Simulation summary

When the second transition state in the aqueous cleavage of the In-O bond of In(OH)2(H2O)-OIn(OH)2(H2O) (a cluster model of In2O3) by H2O2 (keeping its O-O bond) (3 further explicit waters, etchant at 1 mol/L, a path on which the metal first binds the new group; at this point: In-O breaks) is calculated with B3LYP-D4/C-PCM, the In-O distance (bond to the leaving group) is 2.924 Å and the magnitude of the imaginary frequency is 100 cm-1.